First-principles data

Task: estimate the a collision-limit estimate on ωB97M-V//PBE0-D3(BJ) result for the gas-phase reaction GeF2(OH)2 → GeF2(OH) + OH (remark: not checked against measurements).
Answer: upper-bound log10 k(p→∞) at 200 °C, with k in s⁻¹ -28.8, upper-bound log10 k(p→∞) at 300 °C, with k in s⁻¹ -20.5 and upper-bound log10 k(p→∞) at 400 °C, with k in s⁻¹ -14.8

Q: What does a collision-limit estimate on ωB97M(2)//PBE0-D3(BJ) give for the gas-phase reaction YPh3 → YPh2 + Ph (remark: not checked against measurements)?
A: The upper-bound log10 k(p→∞) at 200 °C, with k in s⁻¹ is -17.8, the upper-bound log10 k(p→∞) at 300 °C, with k in s⁻¹ is -11.3 and the upper-bound log10 k(p→∞) at 400 °C, with k in s⁻¹ is -6.8.

Q: What does a collision-limit estimate on PBE0-D3(BJ) give for the gas-phase reaction SeMeCl → SeMe + Cl (remark: not checked against measurements)?
A: The upper-bound log10 k(p→∞) at 200 °C, with k in s⁻¹ is -12.9, the upper-bound log10 k(p→∞) at 300 °C, with k in s⁻¹ is -7.8 and the upper-bound log10 k(p→∞) at 400 °C, with k in s⁻¹ is -4.3.

Q: What does a collision-limit estimate on PBE0-D3(BJ) give for the gas-phase reaction CoCp(CO)(PF3) → CoCp(CO) + PF3 (remark: not checked against measurements)?
A: The upper-bound log10 k(p→∞) at 200 °C, with k in s⁻¹ is 6.4, the upper-bound log10 k(p→∞) at 300 °C, with k in s⁻¹ is 8.8 and the upper-bound log10 k(p→∞) at 400 °C, with k in s⁻¹ is 10.4.

Q: What does a collision-limit estimate on PBE0-D3(BJ) give for the gas-phase reaction RhCp(CO)(OH2) → RhCp(OH2) + CO (remark: not checked against measurements)?
A: The upper-bound log10 k(p→∞) at 200 °C, with k in s⁻¹ is -4.7, the upper-bound log10 k(p→∞) at 300 °C, with k in s⁻¹ is -0.6 and the upper-bound log10 k(p→∞) at 400 °C, with k in s⁻¹ is 2.3.

Task: estimate the a collision-limit estimate on CCSD(T)//PBE0-D3(BJ) result for the gas-phase reaction CrF3 → CrF2 + F (remark: not checked against measurements).
Answer: upper-bound log10 k(p→∞) at 200 °C, with k in s⁻¹ -32.4, upper-bound log10 k(p→∞) at 300 °C, with k in s⁻¹ -23.8 and upper-bound log10 k(p→∞) at 400 °C, with k in s⁻¹ -17.7

Task: estimate the a collision-limit estimate on CCSD(T)//PBE0-D3(BJ) result for the gas-phase reaction Ti(OMe)4(NH3) → Ti(OMe)4 + NH3 (remark: not checked against measurements).
Answer: upper-bound log10 k(p→∞) at 200 °C, with k in s⁻¹ 11.5, upper-bound log10 k(p→∞) at 300 °C, with k in s⁻¹ 12.4 and upper-bound log10 k(p→∞) at 400 °C, with k in s⁻¹ 13.0

Q: What does a collision-limit estimate on CCSD(T)//PBE0-D3(BJ) give for the gas-phase reaction GeH4 → GeH3 + H (remark: not checked against measurements)?
A: The upper-bound log10 k(p→∞) at 200 °C, with k in s⁻¹ is -22.0, the upper-bound log10 k(p→∞) at 300 °C, with k in s⁻¹ is -15.2 and the upper-bound log10 k(p→∞) at 400 °C, with k in s⁻¹ is -10.3.

Q: What does a collision-limit estimate on CCSD(T)//PBE0-D3(BJ) give for the gas-phase reaction SnPhCl3 → SnCl3 + Ph (remark: not checked against measurements)?
A: The upper-bound log10 k(p→∞) at 200 °C, with k in s⁻¹ is -16.9, the upper-bound log10 k(p→∞) at 300 °C, with k in s⁻¹ is -10.6 and the upper-bound log10 k(p→∞) at 400 °C, with k in s⁻¹ is -6.1.

Q: What does a collision-limit estimate on CCSD(T)//PBE0-D3(BJ) give for the gas-phase reaction Cu(acac)(thf) → Cu(acac) + THF (acac: acetylacetonato, thf: tetrahydrofuran) (remark: not checked against measurements)?
A: The upper-bound log10 k(p→∞) at 200 °C, with k in s⁻¹ is 7.7, the upper-bound log10 k(p→∞) at 300 °C, with k in s⁻¹ is 9.5 and the upper-bound log10 k(p→∞) at 400 °C, with k in s⁻¹ is 10.8.

Task: estimate the a collision-limit estimate on ωB97M-V//PBE0-D3(BJ) result for the gas-phase reaction InMe2Et → InMe2 + Et (remark: not checked against measurements).
Answer: upper-bound log10 k(p→∞) at 200 °C, with k in s⁻¹ -8.3, upper-bound log10 k(p→∞) at 300 °C, with k in s⁻¹ -3.6 and upper-bound log10 k(p→∞) at 400 °C, with k in s⁻¹ -0.2

Task: estimate the a collision-limit estimate on r2SCAN-D4//PBE0-D3(BJ) result for the gas-phase reaction TiEt3 → TiEt2 + Et (remark: not checked against measurements).
Answer: upper-bound log10 k(p→∞) at 200 °C, with k in s⁻¹ -6.4, upper-bound log10 k(p→∞) at 300 °C, with k in s⁻¹ -2.0 and upper-bound log10 k(p→∞) at 400 °C, with k in s⁻¹ 1.0

Q: What does a collision-limit estimate on PBE0-D3(BJ) give for the gas-phase reaction BiHCl2 → BiCl2 + H (remark: not checked against measurements)?
A: The upper-bound log10 k(p→∞) at 200 °C, with k in s⁻¹ is -7.4, the upper-bound log10 k(p→∞) at 300 °C, with k in s⁻¹ is -3.3 and the upper-bound log10 k(p→∞) at 400 °C, with k in s⁻¹ is -0.4.

Q: What does a collision-limit estimate on r2SCAN-D4//PBE0-D3(BJ) give for the gas-phase reaction InH(NMe2)2 → InH(NMe2) + NMe2 (remark: not checked against measurements)?
A: The upper-bound log10 k(p→∞) at 200 °C, with k in s⁻¹ is -4.0, the upper-bound log10 k(p→∞) at 300 °C, with k in s⁻¹ is 0.2 and the upper-bound log10 k(p→∞) at 400 °C, with k in s⁻¹ is 3.1.

Q: What does a collision-limit estimate on ωB97M(2)//PBE0-D3(BJ) give for the gas-phase reaction ZrI(NMe2)3 → Zr(NMe2)3 + I (remark: not checked against measurements)?
A: The upper-bound log10 k(p→∞) at 200 °C, with k in s⁻¹ is -26.7, the upper-bound log10 k(p→∞) at 300 °C, with k in s⁻¹ is -19.1 and the upper-bound log10 k(p→∞) at 400 °C, with k in s⁻¹ is -13.7.

Task: estimate the a collision-limit estimate on ωB97M-V//PBE0-D3(BJ) result for the gas-phase reaction S(OiPr)2 → S(OiPr) + OiPr (remark: not checked against measurements).
Answer: upper-bound log10 k(p→∞) at 200 °C, with k in s⁻¹ -9.5, upper-bound log10 k(p→∞) at 300 °C, with k in s⁻¹ -4.3 and upper-bound log10 k(p→∞) at 400 °C, with k in s⁻¹ -0.6